First-principles data

Al3PAsSb [P3m1], on the lattice of Ga3PAsSb
functional: PBEsol
G_Hill: 36.41 GPa
aggregate Young's modulus Y (VRH): 93.47 GPa
stiffness matrix element C11: 127.0 GPa
stiffness matrix element C12: 46.57 GPa
stiffness matrix element C13: 40.53 GPa

TiSn3S4Se4 [Cm]
functional: PET-OMAD-S (machine-learned potential)
G_Hill: 22.71 GPa
aggregate Young's modulus Y (VRH): 56.47 GPa
ν (Hill average): 0.243
polycrystalline P-wave velocity: 3.677 km/s
polycrystalline transverse sound velocity: 2.142 km/s
Debye temperature from elastic wave velocities: 246.3 K

TiSF2 [P4/mmm]
functional: PBEsol
G_Hill: 53.52 GPa
aggregate Young's modulus Y (VRH): 136.7 GPa
stiffness matrix element C11: 245.0 GPa
stiffness matrix element C12: 15.54 GPa
stiffness matrix element C13: 26.22 GPa
stiffness matrix element C33: 300.6 GPa

MgHgSeTe [P3m1]
functional: PBEsol
G_Hill: 12.03 GPa
aggregate Young's modulus Y (VRH): 33.01 GPa
stiffness matrix element C11: 59.01 GPa
stiffness matrix element C12: 36.38 GPa
stiffness matrix element C13: 30.93 GPa
stiffness matrix element C33: 71.28 GPa

Mg2CdZn5S8 [R3m]
functional: PET-OMat-S (machine-learned potential)
G_Hill: 26.16 GPa
aggregate Young's modulus Y (VRH): 68.74 GPa
stiffness matrix element C11: 98.81 GPa
stiffness matrix element C12: 45.31 GPa
stiffness matrix element C13: 37.41 GPa
stiffness matrix element C33: 116.2 GPa

YGa2AlN4 [Pm]
functional: PET-OMAD-S+D3(BJ) (machine-learned potential)
G_Hill: 65.71 GPa
aggregate Young's modulus Y (VRH): 173.8 GPa

TaMoN2 [P-6m2]
functional: PET-OMat-S (machine-learned potential)
G_Hill: 121.3 GPa
aggregate Young's modulus Y (VRH): 322.1 GPa
stiffness matrix element C11: 402.8 GPa
stiffness matrix element C12: 219.1 GPa
stiffness matrix element C13: 274.8 GPa
stiffness matrix element C33: 508.0 GPa

Al2AsSb [P3m1]
functional: PBE
G_Hill: 32.16 GPa
aggregate Young's modulus Y (VRH): 81.00 GPa
stiffness matrix element C11: 102.5 GPa
stiffness matrix element C12: 36.44 GPa
stiffness matrix element C13: 26.63 GPa

elemental ruthenium [Fm-3m]
functional: CHGNet 0.3.0 (machine-learned potential)
G_Hill: 43.86 GPa
aggregate Young's modulus Y (VRH): 125.1 GPa
stiffness matrix element C11: 303.6 GPa
stiffness matrix element C12: 273.8 GPa
stiffness matrix element C44: 86.95 GPa
ν (Hill average): 0.426
expt.: Ru (hcp, P63/mmc): Young's modulus = 432 GPa, Poisson's ratio = 0.25 (298 K, annealed); Ru (hexagonal, P63/mmc): shear modulus = 170 GPa (293 K)

In2BrI [Cm]
functional: PET-OMAD-S (machine-learned potential)
G_Hill: 8.92 GPa
aggregate Young's modulus Y (VRH): 23.22 GPa
ν (Hill average): 0.302
polycrystalline P-wave velocity: 2.377 km/s
polycrystalline transverse sound velocity: 1.266 km/s
Debye temperature from elastic wave velocities: 131.9 K

Sr3O2S [P-3m1]
functional: MACE-MPA-0 (machine-learned potential)
G_Hill: 38.55 GPa
aggregate Young's modulus Y (VRH): 96.57 GPa
stiffness matrix element C11: 113.0 GPa
stiffness matrix element C12: 42.48 GPa
stiffness matrix element C13: 39.58 GPa
stiffness matrix element C33: 116.4 GPa

TaNi3Cu3Ga [Pmmm]
functional: MACE-MPA-0 (machine-learned potential)
G_Hill: 56.12 GPa
aggregate Young's modulus Y (VRH): 150.2 GPa

HfZrGe2O8 [Pm]
functional: SevenNet-0 (machine-learned potential)
G_Hill: 48.13 GPa
aggregate Young's modulus Y (VRH): 123.8 GPa
ν (Hill average): 0.286
polycrystalline P-wave velocity: 5.005 km/s
polycrystalline transverse sound velocity: 2.739 km/s
Debye temperature from elastic wave velocities: 400.4 K

HgCdSe2 [P3m1]
functional: PBE
G_Hill: 13.69 GPa
aggregate Young's modulus Y (VRH): 37.18 GPa
stiffness matrix element C11: 63.30 GPa
stiffness matrix element C12: 37.50 GPa
stiffness matrix element C13: 29.86 GPa
stiffness matrix element C33: 72.33 GPa

B1 indium mononitride
functional: BLYP
G_Hill: 82.54 GPa
aggregate Young's modulus Y (VRH): 203.0 GPa
stiffness matrix element C11: 203.7 GPa
stiffness matrix element C12: 85.81 GPa
stiffness matrix element C44: 103.4 GPa
ν (Hill average): 0.230

Ni [Fm-3m]
functional: PET-OMat-S (machine-learned potential)
G_Hill: 92.99 GPa
aggregate Young's modulus Y (VRH): 242.6 GPa
stiffness matrix element C11: 283.4 GPa
stiffness matrix element C12: 168.1 GPa
stiffness matrix element C44: 128.2 GPa
ν (Hill average): 0.304
expt.: shear modulus = 78 GPa (approximate value), Young's modulus = 207 GPa (bulk), C11 = 250.8 GPa (fcc, single crystal, 300 K), C12 = 147.3 GPa (cubic, single crystal, 298 K), C44 = 125 GPa (single crystal, 300 K), Poisson's ratio = 0.31 (293 K)

Hg2Zn2S3Se [P3m1]
functional: SevenNet-0 (machine-learned potential)
G_Hill: 15.00 GPa
aggregate Young's modulus Y (VRH): 41.12 GPa
stiffness matrix element C11: 73.22 GPa
stiffness matrix element C12: 43.60 GPa
stiffness matrix element C13: 37.23 GPa
stiffness matrix element C33: 96.06 GPa

NaAsSSe [R3m]
functional: PET-OMAD-S+D3(BJ) (machine-learned potential)
G_Hill: 34.28 GPa
aggregate Young's modulus Y (VRH): 84.02 GPa
stiffness matrix element C11: 108.3 GPa
stiffness matrix element C12: 27.38 GPa
stiffness matrix element C13: 26.14 GPa
stiffness matrix element C33: 86.04 GPa

Mn2AlP [P21]
functional: PET-OMat-S (machine-learned potential)
G_Hill: 91.88 GPa
aggregate Young's modulus Y (VRH): 222.4 GPa
ν (Hill average): 0.210
polycrystalline P-wave velocity: 6.611 km/s
polycrystalline transverse sound velocity: 4.004 km/s
Debye temperature from elastic wave velocities: 573.0 K

Hg5S3Se2 [I-4m2]
functional: Stillinger-Weber (force field)
G_Hill: 21.76 GPa
aggregate Young's modulus Y (VRH): 58.34 GPa
stiffness matrix element C11: 92.98 GPa
stiffness matrix element C12: 40.14 GPa
stiffness matrix element C13: 50.08 GPa
stiffness matrix element C33: 82.52 GPa

InGaSe2 [R3m]
functional: SevenNet-l3i5+D3(BJ) (machine-learned potential)
G_Hill: 12.36 GPa
aggregate Young's modulus Y (VRH): 32.45 GPa
stiffness matrix element C11: 67.82 GPa
stiffness matrix element C12: 33.74 GPa
stiffness matrix element C13: 10.30 GPa
stiffness matrix element C33: 37.01 GPa

wurtzite indium monoantimonide, started as Cmc21
functional: vdW-DF-C09
remark: doubtful
G_Hill: 16.94 GPa
aggregate Young's modulus Y (VRH): 44.78 GPa
stiffness matrix element C11: 65.59 GPa
stiffness matrix element C12: 35.82 GPa
stiffness matrix element C13: 23.11 GPa
stiffness matrix element C33: 81.78 GPa
expt.: InSb (F-43m): shear modulus = 23 GPa (isotropic average); InSb (zincblende, F-43m): Young's modulus = 61.9 GPa (isotropic polycrystal average)

ruthenium ditelluride [Pa-3]
functional: r2SCAN
G_Hill: 85.33 GPa
aggregate Young's modulus Y (VRH): 206.9 GPa
stiffness matrix element C11: 264.5 GPa
stiffness matrix element C12: 47.50 GPa
stiffness matrix element C44: 72.62 GPa

In2AlP2As [P3m1]
functional: PET-MAD-S 1.6 (machine-learned potential)
G_Hill: 32.71 GPa
aggregate Young's modulus Y (VRH): 84.16 GPa
stiffness matrix element C11: 113.8 GPa
stiffness matrix element C12: 44.45 GPa
stiffness matrix element C13: 36.15 GPa
stiffness matrix element C33: 130.5 GPa

PbSnBr4 [R-3m]
functional: r²SCAN+rVV10
G_Hill: 6.84 GPa
aggregate Young's modulus Y (VRH): 18.05 GPa
stiffness matrix element C11: 30.92 GPa
stiffness matrix element C12: 13.53 GPa
stiffness matrix element C13: 11.75 GPa

MnCo3 [P4/mmm]
functional: SevenNet-l3i5 (machine-learned potential)
G_Hill: 109.8 GPa
aggregate Young's modulus Y (VRH): 305.7 GPa
highest Γ-point phonon frequency of the simulation cell: 296.9 cm-1
ν (Hill average): 0.392
polycrystalline P-wave velocity: 8.095 km/s
polycrystalline transverse sound velocity: 3.409 km/s

Ba3ZrSn2O9 [P4/mmm]
functional: rigid-ion Morse (force field)
G_Hill: 97.13 GPa
aggregate Young's modulus Y (VRH): 243.0 GPa
ν (Hill average): 0.251
polycrystalline P-wave velocity: 6.534 km/s
polycrystalline transverse sound velocity: 3.767 km/s
Debye temperature from elastic wave velocities: 512.9 K

lithium metagallate [Pna21]
functional: PBEsol
G_Hill: 46.66 GPa
aggregate Young's modulus Y (VRH): 119.5 GPa
ν (Hill average): 0.280
polycrystalline P-wave velocity: 6.038 km/s
polycrystalline transverse sound velocity: 3.338 km/s
expt.: transverse speed of sound = 3500 m/s (orthorhombic, class 2mm, piezoelectrically stiffened shear mode v4D)

wurtzite aluminium arsenide
functional: PET-OMat-S (machine-learned potential)
G_Hill: 40.36 GPa
aggregate Young's modulus Y (VRH): 100.8 GPa
stiffness matrix element C11: 126.2 GPa
stiffness matrix element C12: 45.29 GPa
stiffness matrix element C13: 30.14 GPa
stiffness matrix element C33: 139.3 GPa
expt.: AlAs (F-43m): shear modulus = 42.4 GPa, Young's modulus = 116 GPa

Nb3VO8 [P2/m]
functional: SevenNet-0 (machine-learned potential)
G_Hill: 49.69 GPa
aggregate Young's modulus Y (VRH): 134.1 GPa

L12 AuCu3 [Pm-3m]
functional: PET-OMat-S (machine-learned potential)
G_Hill: 41.56 GPa
aggregate Young's modulus Y (VRH): 113.5 GPa
stiffness matrix element C11: 173.1 GPa
stiffness matrix element C12: 125.6 GPa
stiffness matrix element C44: 60.42 GPa
expt.: C11 = 190.7 GPa (fcc, single crystal, ordered), C12 = 138.3 GPa (single crystal), C44 = 68 GPa (L1_2, single crystal, 298 K); AuCu3 (fcc, Fm-3m): Young's modulus = 114.74 GPa (polycrystal)

SnSiO4 [C2221]
functional: MACE-MPA-0 (machine-learned potential)
G_Hill: 19.84 GPa
aggregate Young's modulus Y (VRH): 44.30 GPa
highest Γ-point phonon frequency of the simulation cell: 990.0 cm-1